- MoPr2C2 (space group P42/mnm): r2SCAN meta-GGA minimum Mo–C interatomic distance 2.07 Å, minimum Pr–C interatomic distance 2.51 Å
- Al3AuMg2 (space group P63/mmc): r2SCAN meta-GGA closest Al–Al contact distance 2.61 Å, minimum Au–Al interatomic distance 2.65 Å, minimum Mg–Al interatomic distance 3.08 Å
- Mo4Ta5Ti (space group P4/mmm): r2SCAN meta-GGA minimum Ta–Mo interatomic distance 2.74 Å, minimum Ti–Ta interatomic distance 2.87 Å
- Sn3SeS3 (space group P21/m): r2SCAN+rVV10 minimum Sn–S interatomic distance 2.54 Å, minimum Sn–Se interatomic distance 2.64 Å
- NiFeY2 (space group Amm2): r2SCAN meta-GGA minimum Fe–Ni interatomic distance 2.32 Å, minimum Y–Fe interatomic distance 2.96 Å
- Rh3LiFr2F12 (space group R-3m): r2SCAN meta-GGA minimum Rh–F interatomic distance 1.96 Å, minimum Li–F interatomic distance 2.03 Å, minimum Fr–F interatomic distance 3.09 Å
- ScPd2O4 (space group I41/a): r2SCAN meta-GGA minimum Pd–O interatomic distance 1.99 Å, minimum Sc–O interatomic distance 2.16 Å
- Ca2CoSbO6 (space group P21/m): r2SCAN+U minimum Co–O interatomic distance 1.94 Å, minimum Sb–O interatomic distance 1.96 Å, minimum Ca–O interatomic distance 2.32 Å
- V (space group Pmma): r2SCAN meta-GGA closest V–V contact distance 2.45 Å
- Cu2CaGeS4 (space group I-42m): r2SCAN meta-GGA minimum Ge–S interatomic distance 2.22 Å, minimum Cu–S interatomic distance 2.34 Å, minimum Ca–S interatomic distance 2.74 Å
- α-PbCsI3: r2SCAN+rVV10 minimum Pb–I interatomic distance 3.13 Å, minimum Cs–I interatomic distance 4.43 Å
- Sc3Y2Si4 (space group Pnma): r2SCAN meta-GGA closest Si–Si contact distance 2.54 Å, minimum Sc–Si interatomic distance 2.73 Å, minimum Y–Si interatomic distance 2.94 Å
- Ba3AsP (space group P21/c): r2SCAN+rVV10 minimum Ba–As interatomic distance 3.14 Å, minimum Ba–P interatomic distance 3.27 Å
- PdBaBr5 (space group C2/c): r2SCAN+rVV10 minimum Pd–Br interatomic distance 2.46 Å, minimum Ba–Br interatomic distance 3.26 Å
- RbZn2InBr6 (space group C2/c): r2SCAN+rVV10 minimum Zn–Br interatomic distance 2.38 Å, minimum In–Br interatomic distance 3.05 Å, minimum Rb–Br interatomic distance 3.41 Å
- Ag2PdBa4 (space group C2/m): r2SCAN meta-GGA closest Ag–Ag contact distance 2.89 Å, minimum Ba–Pd interatomic distance 3.17 Å